Calculated properties

Ba3PtAl10O20 (space group C2/m) by r2SCAN -> maximum polar-mode LO frequency ωLO 986 cm^-1
indium telluride chloride (space group P21/c, No. 14) by r2SCAN and r2SCAN+rVV10 -> maximum polar-mode LO frequency ωLO 317 cm^-1
Na2Y2B2TeO10 (space group P21/c, No. 14) by r2SCAN -> maximum polar-mode LO frequency ωLO 1463 cm^-1
ordered Cd0.5Zn0.5SiP2 (space group I-4, No. 82) by r2SCAN -> maximum polar-mode LO frequency ωLO 509 cm^-1
LiSrBi (space group Pnma) by r2SCAN and r2SCAN+rVV10 -> maximum polar-mode LO frequency ωLO 331 cm^-1
strontium pyroniobate (space group C2/m, No. 12) by r2SCAN -> maximum polar-mode LO frequency ωLO 898 cm^-1
Na4Al3Ge3O12Br sodalite by r2SCAN -> maximum polar-mode LO frequency ωLO 932 cm^-1
Ca2Mg2CuP3 (space group P63/mmc) by r2SCAN -> maximum polar-mode LO frequency ωLO 392 cm^-1
magnesium titanium oxide (Mg6TiO8) (space group Fm-3m, No. 225) by r2SCAN -> maximum polar-mode LO frequency ωLO 736 cm^-1
barium yttrium iridium oxide (Ba3YIrO6) (space group R-3c, No. 167) by r2SCAN -> maximum polar-mode LO frequency ωLO 563 cm^-1
Zn(NO3)2·2H2O (space group P21/c, No. 14) by r2SCAN and r2SCAN+rVV10 -> maximum polar-mode LO frequency ωLO 3639 cm^-1
barium samarium ruthenium oxide (Ba3SmRu2O9) (space group P63/mmc, No. 194) by r2SCAN and PBEsol+U (remark: has imaginary modes) -> maximum polar-mode LO frequency ωLO 712 cm^-1